DFT results

| Formula | System | Theory | Hirshfeld charge on the Ta atom [e] | Hirshfeld charge on each S atom [e] |
|---|---|---|---|---|
| gaseous TaS2⁺ | singlet, cation of: tantalum disulfide | ωB97X-D3(BJ) | 1.06 | -0.03 |